| Crystal | Space group | System | Functional | Electron affinity [eV] |
|---|---|---|---|---|
| rock salt rubidium bromide | #225 | (001) surface plane, 17.0 Å film | DFT (PBE) | 1.65 |
| SnSiO4 | #31 | (100) surface plane, 4.4 Å film | HSE06@PBE | 6.77 |